- zircon-type lutetium phosphate (I4<sub>1</sub>/amd), uniaxial strain ε = -3% along [001]: r²SCAN ⟨ε<sub>⊥</sub>⟩ 0.974 %
- high-temperature hexagonal barium aluminate, uniaxial strain ε = +3% along [0001]: HSE06 ⟨ε<sub>⊥</sub>⟩ -0.629 %
- Sr<sub>2</sub>Ca<sub>2</sub>SbBiO (I4mm), uniaxial strain ε = -2% along [001]: r²SCAN ⟨ε<sub>⊥</sub>⟩ 0.382 %
- SrPbSn<sub>2</sub>O<sub>6</sub> (R3), uniaxial strain ε = +1.6% along [0001]: r²SCAN ⟨ε<sub>⊥</sub>⟩ -0.342 %
- VMoF<sub>6</sub> (R-3), uniaxial strain ε = +0.75% along [11-20]: HSE06 ⟨ε<sub>⊥</sub>⟩ -0.086 %
- 3R-silver indium oxide, uniaxial strain ε = +2.4% along [1-100]: HSE06 ⟨ε<sub>⊥</sub>⟩ -0.569 %
- CuPt-ordered In<sub>0.5</sub>Al<sub>0.5</sub>P (R3m), uniaxial strain ε = +1% along [0001]: r²SCAN ⟨ε<sub>⊥</sub>⟩ -0.211 %
- cupric oxide (P4<sub>2</sub>/mmc), uniaxial strain ε = -2.4% along [001]: r²SCAN ⟨ε<sub>⊥</sub>⟩ 1.086 %
- Pt2Si (I4/mmm), +1% uniaxial strain along [001]: r²SCAN ⟨ε<sub>⊥</sub>⟩ -0.294 %
- ordered Sc<sub>0.5</sub>In<sub>0.5</sub>N (P3m1), uniaxial strain ε = -1.5% along [1-100]: r²SCAN ⟨ε<sub>⊥</sub>⟩ 0.572 %
- SiAsS (P-1), uniaxial strain ε = +1.2% along [100]: HSE06+D3 ⟨ε<sub>⊥</sub>⟩ -0.226 %
- quartz-type germanium dioxide, uniaxial strain ε = -1.6% along [1-100]: r²SCAN ⟨ε<sub>⊥</sub>⟩ 0.365 %